Calculated properties

At the DFT-r2SCAN level, the Zn–vacancy complex (Zn_Al–V_O) in alpha-Al2O3 (defect charge of +1) (remark: such values missed their lab check) shows an O 1s binding energy shift from the defect-free crystal in the initial-state approximation, for one atom 2.2 Å from the defect centre (lower value of 2 site types at this distance) of 0.18 eV, an initial-state chemical shift of the oxygen 1s binding energy, referenced to the perfect lattice, for the atom with the higher value of 2 distinct kinds lying 2.2 Å from the centre of the defect of 0.36 eV, a ΔEB(O 1s) relative to the perfect crystal (initial state, mean of 2 atoms 2.3 Å from the defect centre) of 0.17 eV, an O 1s XPS binding energy shift from the pristine host (initial-state approximation, one atom 2.7 Å away from the defect center) of 0.88 eV, an O 1s binding energy shift from the defect-free crystal in the initial-state approximation, for one atom 2.9 Å from the defect centre (lower value of 2 site types at this distance) of 0.64 eV and an initial-state chemical shift of the oxygen 1s binding energy, referenced to the perfect lattice, for the atom with the higher value of 2 distinct kinds lying 2.9 Å from the centre of the defect of 0.75 eV.